HSE06 on r2SCAN geometries predicts that an In atom (bonded to 5 O and 1 H; to 6 O without the defect; 2.08 Å from the defect) at an O vacancy holding two H (charge 0; as two H on metals; the missing O was bonded to 2 In and 2 Zn; nearest metals Zn at 1.8 Å, Zn at 2.0 Å, In at 2.2 Å, Ga at 3.4 Å and Ga at 3.5 Å) in a-InGaZnO4 (cooling rate 270 K/ps) (remark: such values missed their lab check, which had only other elements; a learned potential made the glass; includes a lasting rearrangement of the glass) has a nuclear quadrupole interaction constant C_Q(¹¹⁵In) of 245 MHz.